First-principles data

intermetallic RbMg4Bi3 (P4/mmm) was studied in r2SCAN+rVV10, where its ρ equals 5.23 g/cm3, its energy above the lowest-energy combination of other phases equals -39 meV per atom and its E_coh equals 2.43 eV/atom.
Within r2SCAN+rVV10, indium fluoride (In2F3) (C2/m) is found to have a ρ of 5.44 g/cm3, an energy above the lowest-energy combination of other phases of 9 meV per atom and an E_coh of 3.85 eV/atom.